Computed values

According to LDA, orthorhombic SnSiO4 in C2221 (remark: doubtful: it includes the strain energy of another functional's geometry) has a formation enthalpy of -2.33 eV atom⁻¹.
At the HSE06 level, rutile HfO2 shows a calculated largest eigenvalue gap in the neighborhood of the Fermi level of 5.550 eV and a calculated highest occupied to lowest unoccupied eigenvalue gap of 5.550 eV. When HfO2 (monoclinic, P21/c) is measured, the band gap is 5.7 eV.
At the WC level, V3MoO8 in Immm shows a net magnetic moment μ of 0.34 μB/atom.
According to PBE+D3(BJ), 4Hb-TaSe2 has a formation enthalpy of -0.81 eV atom⁻¹.
According to LAK, a (10-10)-oriented wurtzite InSb surface (4.0 Å film) has an E_vac − E_VBM of 4.94 eV. In experiments on InSb (F-43m), the ionisation energy is 4.77 eV.
At the GGA-PBE level, neutral Va(Mg) in rutile MgF2 (24-atom cell) (remark: doubtful: the moment doesn't fit the electron count, so bands are partly filled on this k-mesh) shows a total spin magnetic moment of the cell of 1.156 Bohr magnetons and a maximum spin magnetic moment on a single atom of 0.179 Bohr magnetons.
At the GGA-PBEsol level, a (110)-oriented tetragonal Ru3Ag surface in P4/mmm (5.7 Å film) shows a ⟨d_NN⟩ of 2.594 Å, an extent of the slab's atomic coordinates along the surface normal of 4.014 Å and a minimum atomic pair distance r_min of 2.511 Å.
At the GGA-PBE level, a (11-20)-oriented trigonal Ga2CO surface in P3m1 (6.7 Å film) shows a ⟨d_NN⟩ of 1.934 Å, an extent of the slab's atomic coordinates along the surface normal of 5.394 Å and a minimum atomic pair distance r_min of 1.903 Å.